Calculations on Tl2BrCl [P4/mmm] with PW91 yield an E_mix (ref. TlBr and TlCl, both Fm-3m) of 8.072 meV/atom.